Simulation summary

According to r2SCAN+rVV10, polar orthorhombic (Pca21) HfO2 with Ce on 12.5% of the cation sites ((111) film at +2% biaxial strain, one quasi-random Hf28Ce4O64 cell, uniform polarization reversal through the tetragonal structure) (remark: not checked against measurements) has a switching barrier of 45.8 meV per formula unit, an energy of the reversed state relative to the start, with the dopants left in place of -2.5 meV per formula unit, a spontaneous polarization (half the charge switched along c) of 43.5 μC/cm² and a spontaneous polarization (normal to the film) of 24.8 μC/cm².

According to PBEsol (partly with r2SCAN force constants) + T-matrix and Boltzmann transport, Co on In's site in ZnInGaO4 [R3m] (ordered model, charge +1, 1 unpaired electron, no free-carrier scattering, 1e20 defects/cm³, averaged over directions) (remark: the same calculation in r2SCAN missed its lab check on dopants that give free carriers; the defect's scattering is probably a little low; leaves out scattering by the defect's spin or reorientation; the change in the bonds probably reaches beyond the atoms calculated; the real, disordered material conducts heat much less well; sensitive to a small gap between the defect's levels) has a lattice thermal conductivity at 300 K (free paths limited by boundaries to 20 nm) of 4.87 W/(m K), a lattice thermal conductivity at 300 K (free paths limited by boundaries to 100 nm) of 8.39 W/(m K) and a lattice thermal conductivity at 300 K (free paths limited by boundaries to 1000 nm) of 14.0 W/(m K).

At the LAK on r2SCAN geometries level, an O atom (bonded to 3 Ga; 2.72 Å from the defect) at interstitial H (charge -1; as a hydroxyl; nearest metals Ga at 2.4 Å, Ga at 2.4 Å, Ga at 2.6 Å, Ga at 2.6 Å and Ga at 2.6 Å) in Ga₂O₃ in the amorphous phase (remark: such values missed their lab check; a learned potential made the glass; metals trap two of the electrons; includes a lasting rearrangement of the glass) shows a quadrupole coupling C_Q of ¹⁷O of 5.03 MHz.

At the r2SCAN level, an O vacancy with added S near the interface of amorphous SiO2 on amorphous InGaZnO4 (0.8 Å into the amorphous InGaZnO4 from interface 1) (remark: one site in one model; a metastable level in HSE06; the glass itself may hold the carrier; includes a wider rearrangement of the stack; the same calculation in HSE06 missed its lab check) shows a transition level above valence band of amorphous InGaZnO4 (+3/+2) of 0.74 eV and a transition level above valence band of amorphous InGaZnO4 (+2/+1) of 1.13 eV.

According to r2SCAN on HSE06 geometries, the Mg_Zr–V_O center in m-zirconia (charge -1, spin 1/2, on the O site with 3 Zr at a mean 2.09 Å, about C1 symmetry, nucleus: Zr with 7 O at 2.06 to 2.27 Å, 3.4 Å from the atom with the most spin) (remark: not checked against measurements) has a quadrupole coupling eQVzz/h of ⁹¹Zr of -25.4 MHz.

According to ωB97M-V/SMD//B3LYP-D4, the cleavage of the Si–H bond in the silicon cluster model Si(SiH₃)₃–H by HF in aqueous solution (extra explicit waters: 6, etchant: 1 M, mechanism: associative) (remark: this method missed its lab check; in ωB97M-V/SMD it lies below a neighboring minimum, so is no barrier from that side) has a Gibbs energy of the first transition state relative to the separated reactants (Si-F forms and 2 H transfers, 25 °C) of 71.9 kJ/mol.

At the r2SCAN ΔSCF on r2SCAN+rVV10 geometries level, a C atom (in C9H24N3O3Zr; bonded to 2 H, N and C; one of 2 alike) of the adsorbed product of the step O-Zr(NEtMe)3* + O3 → O-Zr(NEtMe)2(NMeCHMe-OOOH)* (earlier: Zr(NEtMe)4 binds at O-H and loses NEtMe as HNEtMe) on α-cristobalite SiO2(101) with 4.9 single silanols per nm² (coverage 0.61 per nm²) (remark: its lab check passed, but had no case like this; the product may have lower forms) shows a core-level C 1s binding energy (from the vacuum level of the adsorbate-free surface, calibrated to one measured line) of 290.71 eV.

According to r2SCAN, an O atom (bonded to 2 In, 1 Ga and 1 Zn; 3.93 Å from the defect) at interstitial H (charge +1; as a hydroxyl; nearest metals In at 2.5 Å, Zn at 2.5 Å, In at 2.6 Å, In at 2.8 Å and In at 3.0 Å) in amorphous oxide with a metal composition of In:Ga:Zn = 4:1:1 (remark: such values missed their lab check; a learned potential made the glass) has a quadrupole coupling C_Q of ¹⁷O of 2.36 MHz and a field-gradient asymmetry η of 0.62.

According to optB88-vdW//rev-vdW-DF2, RuCp2 adsorbed on Ru(0001) precovered with 7.5 CO per nm² (supercell area of 1.59 nm²) (remark: the same calculation in rev-vdW-DF2 missed its lab check on clean surfaces) has an adsorption energy (negative if bound) of -1.41 eV and a change in adsorption energy from the clean surface (positive if weaker) of -0.35 eV.

According to HSE06, Se_O in zircon-type hafnium silicate has a distance from the Se atom to its nearest neighbour, Si (charge +1) of 2.15 Å, a displacement of the Se atom from the lattice site (charge +1) of 0.44 Å, a distance from the Se atom to its nearest neighbour, Si (charge 0) of 2.08 Å, a displacement of the Se atom from the lattice site (charge 0) of 0.45 Å, a distance from the Se atom to its nearest neighbour, Si (charge -2) of 2.41 Å and a displacement of the Se atom from the lattice site (charge -2) of 0.31 Å.

At the PBEsol level, a suspended (101̄0)-oriented film, 2.98 nm in thickness, of cobalt [No. 194] (28 atomic layers thick, outermost Co layer on each side 0.71 Å from the subsurface layer before relaxation) (remark: this method missed its lab check on elements' work functions) shows a work function of 4.85 eV.

According to PBE0-D3(BJ)//ωB97X-D3(BJ), Hf(CH₃O)(OH)₃ + H₂O → Hf(OH)₄ + CH₃OH (gas-phase protonolysis) (remark: the same calculation in ωB97M-V missed its lab check on transition metals' reaction enthalpies) has a reaction enthalpy at 298 K of 9.6 kJ/mol.

At the r2SCAN level, V_Al in aluminum arsenide (μ_tot(q = -2) = 1 μB, μ_tot(q = -3) = 0 μB) (remark: from an extrapolated curve; such values missed their lab check) shows a relaxation energy (charge -2, from the geometry of charge -3) of 0.25 eV and a Huang Rhys factor (charge -2, from the geometry of charge -3) of 15.

According to r2SCAN on HSE06 geometries, Al on B's site next to Be on B's site in h-BN [P63/mmc] (at the measured lattice, charge +1, spin 1, about C1 symmetry, nucleus: B with 3 N at 1.42 to 1.44 Å, 1.42 Å from the atom with the most spin) (remark: in a test radical the isotropic part was over 25% off the all-electron value) has an isotropic ¹¹B hyperfine coupling a of -13.4 MHz and an axial ¹¹B hyperfine coupling b (A∥ = a + 2b) of 1.76 MHz.

According to r2SCAN+rVV10, a surface Hf atom (bonded to 5 O and N, and to O of the adsorbate; 1.1 Å below the adsorbate-free surface's top heavy atom) beside intact adsorbed hexafluoroacetylacetone (enol) on aminated (001)-oriented monoclinic HfO₂ with surface densities of 3.8 nm⁻² for bridging NH₂ and 3.8 nm⁻² for bridging OH (surface coverage 0.95 nm⁻²) (remark: the surface is metastable, as it has a lower form; at best metastable, as a reacted form is lower; a bond of the surface opens) has a shortest bond length Hf-O of 2.00 Å, a longest bond length Hf-O of 2.30 Å, a bond length Hf-N of 2.44 Å and a bond length Hf-O (to the adsorbate) of 2.16 Å.

According to r2SCAN, decohesion at a (100) layer of cadmium atoms substituting for copper in copper [No. 225] (3.92 Cd atoms/nm² (1 per 4 primitive surface cells), charge-neutral supercell, cleaved between atomic layers 1.79 Å apart, Cd on the relaxed cleavage surface) has a Bader charge of Cd of 0.21 e, a shortest Cd-Cu distance of 2.581 Å and a height of Cd above the outermost host atom of 0.49 Å.